DFT results

With r2SCAN+rVV10, we obtain for the reaction N-H* + Ru(tmm)(CO)3 → N-Ru(CO)3(tmm·H)* (Ru(tmm)(CO)3 = tricarbonyl(trimethylenemethane)ruthenium) at a full inhibitor layer of CF3COOH (bound by CF3COOH + NH2* → C2O2F3* + NH3; 3.4 per nm²), less one molecule per cell, on amorphous Si3N4, surface groups: 4.3 NH2/nm² + 4.3 NH/nm² (simulation cell cross-section 1.16 nm²) (remark: not checked against measurements; from a constrained structure, not a true saddle; its edge-sharing tetrahedra may be unusually reactive; one patch of a glass that a learned potential made; the slab has a lower form; the true top may be higher) an E_TS − E(separated reactants) of 0.40 eV, an energy barrier with respect to the adsorbed state of 1.18 eV and a transition-state energy difference between the inhibited and uninhibited surfaces (inhibited − uninhibited, each at its best site) of 0.03 eV.
Calculations on the reaction Si-C + H2 → Si-H + H-C of one molecule with one Si-C bond in amorphous Si42C10O64 cell representing H-free SiOC with 9 at.% C (lowest-lying among such bonds considered) with r2SCAN+rVV10 (remark: barely checked against measurements; the glass is a bond-switching model; probably about 0.2 eV too low, to judge by coupled cluster on molecules) yield an energy of the transition state with respect to the separated reactants (free molecule and glass) of 1.45 eV.
Calculations on the reaction O-[C4H12NSi]* + Hf(MeCp)2Me2 → O-Hf(MeCp)2Me* + [C4H12NSi]Me (Hf(MeCp)2Me2 = dimethylbis(methylcyclopentadienyl)hafnium) at a full inhibitor layer of bis(dimethylamino)dimethylsilane (bound by SiMe2(NMe2)2 + H* → SiC4H12N* + C2H7N; 1.7 per nm²) on a-HfO2 (6.7 OH/nm²) (simulation cell cross-section 1.19 nm²) with ωB97M-V//r2SCAN+rVV10 (remark: not checked against measurements; from a constrained structure, not a true saddle; one patch of a glass that a learned potential made; other bonds change too) yield an E_TS − E(separated reactants) of 2.94 eV.
Calculations on the reaction O-H* + MoO2Cl2 → O-MoO2Cl* + HCl at a full inhibitor layer of benzotriazole (bound by benzotriazole + OH* → C6H4N3* + H2O; 2.1 per nm²) on a-SiO2 (4.1 OH/nm²) (simulation cell cross-section 1.45 nm²) with rev-vdW-DF2//r2SCAN+rVV10 (remark: not checked against measurements; one patch of a glass that a learned potential made; the slab has a lower form) yield an E_TS − E(separated reactants) of 0.39 eV, an energy barrier with respect to the adsorbed state of 1.31 eV, an energy change of reaction from isolated reactants to adsorbed products of 0.03 eV and an overall reaction energy, separated reactants to separated products of 0.41 eV.
With r2SCAN+rVV10, we obtain for the reaction C2H3O2* + H2 → AcOH + H* at a full inhibitor layer of acetic acid (bound by AcOH → C2H3O2* + ½ H2; 7.6 per nm²) on pristine Ru(0001) (simulation cell cross-section 1.57 nm²) (remark: this method missed its lab check on layers' densities and losses) an E_TS − E(separated reactants) of 1.28 eV, an energy change of reaction from isolated reactants to adsorbed products of 0.68 eV, an overall reaction energy, separated reactants to separated products of 1.78 eV, an overall reaction energy, separated reactants to separated products (annealed surface) of 1.29 eV and an energy required to desorb the gaseous product of 1.10 eV.
Calculations on the reaction Hf(MeCp)2Me(OMe) → Hf(MeCp)2(OMe)* + Me* (Hf(MeCp)2Me(OMe) = methoxo(methyl)bis(methylcyclopentadienyl)hafnium) at a full inhibitor layer of butanethiol (bound by BuSH → C4H9S* + ½ H2; 6.1 per nm²), less one molecule per cell, on pristine Cu(111) (simulation cell cross-section 1.48 nm²) with r2SCAN+rVV10 (remark: not checked against measurements; a lower path may exist; a surface atom is drawn up, over an unknown barrier; an unconfirmed saddle) yield an E_TS − E(separated reactants) of 2.61 eV, an energy barrier with respect to the adsorbed state of 3.27 eV and a transition-state energy difference between the inhibited and uninhibited surfaces (inhibited − uninhibited, each at its best site) of 3.24 eV.
With rev-vdW-DF2//r2SCAN+rVV10, we obtain for the reaction GaMe3 → C3H8Ga* + H* (by C-H scission; GaMe3 = trimethylgallium) at a full inhibitor layer of (dimethylamino)trimethylsilane (bound by SiMe3(NMe2) → SiC5H14N* + ½ H2; 2.0 per nm²) on pristine Mo(110) (simulation cell cross-section 1.54 nm²) (remark: not checked against measurements; other bonds change too; the inhibitors move aside, over an unknown barrier; the top may be a constrained point on the way into the layer) an E_TS − E(separated reactants) of 0.38 eV and a transition-state energy difference between the inhibited and uninhibited surfaces (inhibited − uninhibited, each at its best site) of 1.58 eV.
Calculations on the reaction Si-O + H2 → Si-H + H-O of one molecule with one Si-O bond in Si32P4O74 model of phosphosilicate glass with one phosphorus atom per eight silicon atoms (a single typical 1.62 Å bond between the attacked Si (bound to 4 O) and the leaving O (bound to 2 Si, bond angle 137°)) with r2SCAN on r2SCAN+rVV10 geometries (remark: barely checked against measurements; the glass is a bond-switching model; probably about 0.2 eV too low, to judge by coupled cluster on molecules) yield an energy of the transition state with respect to the separated reactants (free molecule and glass) of 2.78 eV and an E_a (from the molecule's lowest state next to the bond) of 2.64 eV.
With r2SCAN+rVV10, we obtain for the reaction Si-N + H2 → Si-H + H-N of one molecule with one Si-N bond in Si-rich a-SiN:H with 13 at.% H (Si52N56H16 model) (single typical site: bond length 1.71 Å, Si under attack with 4 N neighbors, departing N with 3 Si neighbors and angles to the bond of 105° and 117°) (remark: barely checked against measurements; the glass is a bond-switching model; other bonds change too; probably about 0.2 eV too low, to judge by coupled cluster on molecules; the attacked bond doesn't fully break) an energy of the transition state with respect to the separated reactants (free molecule and glass) of 2.29 eV and an E_a (from the molecule's lowest state next to the bond) of 2.36 eV.
With optB88-vdW//r2SCAN+rVV10, we obtain for the reaction MoCl5 → MoCl4* + Cl* at a full inhibitor layer of hexanethiol (bound by HexSH → C6H13S* + ½ H2; 5.6 per nm²) on TiN(100) (clean surface) (simulation cell cross-section 1.78 nm²) (remark: not checked against measurements; from a constrained structure, not a true saddle; the inhibitors move aside, over an unknown barrier; the top may be a constrained point on the way into the layer) an E_TS − E(separated reactants) of 2.28 eV and a transition-state energy difference between the inhibited and uninhibited surfaces (inhibited − uninhibited, each at its best site) of 7.35 eV.
With optB88-vdW//r2SCAN+rVV10, we obtain for the reaction [C5H7O2]* + MoCl5 → Cl* + [C5H7O2]MoCl4* at a full inhibitor layer of acetylacetone (enol) (bound by Hacac + OH* → C5H7O2* + H2O; 2.8 per nm²), less one molecule per cell, on Cu2O(100) model of the Cu native oxide, with 5.6 bridging OH sites per nm² (simulation cell cross-section 1.43 nm²) (remark: not checked against measurements; its electronic state is in doubt) an E_TS − E(separated reactants) of -0.75 eV and an energy barrier with respect to the adsorbed state of 1.42 eV.
With r2SCAN+rVV10, we obtain for the reaction Mo(CO)6 → Mo(CO)5* + CO at a full inhibitor layer of trichloro(propyl)silane (bound by Si(nPr)Cl3 + H* → SiC3H7Cl2* + HCl; 2.7 per nm²), less one molecule per cell, on a-Al2O3 (7.2 OH/nm²) (simulation cell cross-section 1.11 nm²) (remark: not checked against measurements; an unconfirmed saddle; one patch of a glass that a learned potential made; the slab has a lower form) an E_TS − E(separated reactants) of 0.67 eV and an energy barrier with respect to the adsorbed state of 1.50 eV.
Calculations on the reaction Hf(NEtMe)4 → Hf(NEtMe)3* + NEtMe* (Hf(NEtMe)4 = tetrakis(ethylmethylamido)hafnium) at a full inhibitor layer of acetic acid (bound by AcOH → C2H3O2* + ½ H2; 7.4 per nm²) on pristine W(110) (simulation cell cross-section 1.48 nm²) with rev-vdW-DF2//r2SCAN+rVV10 (remark: not checked against measurements; a surface atom is drawn up, over an unknown barrier; from a constrained structure, not a true saddle; the inhibitors move aside, over an unknown barrier) yield an E_TS − E(separated reactants) of 6.79 eV, an energy barrier with respect to the adsorbed state of 7.36 eV and a transition-state energy difference between the inhibited and uninhibited surfaces (inhibited − uninhibited, each at its best site) of 9.49 eV.
Calculations on the reaction Ru(tmm)(CO)3 → Ru(tmm)(CO)2* + CO (Ru(tmm)(CO)3 = tricarbonyl(trimethylenemethane)ruthenium) at a full inhibitor layer of acetic acid (bound by AcOH + OH* → C2H3O2* + H2O; 3.9 per nm²), less one molecule per cell, on a-Ta2O5 (4.7 OH/nm²) (simulation cell cross-section 1.27 nm²) with r2SCAN+rVV10 (remark: not checked against measurements; from a constrained structure, not a true saddle; one patch of a glass that a learned potential made; the slab has a lower form) yield an E_TS − E(separated reactants) of 0.90 eV, an energy barrier with respect to the adsorbed state of 2.06 eV and a transition-state energy difference between the inhibited and uninhibited surfaces (inhibited − uninhibited, each at its best site) of 0.22 eV.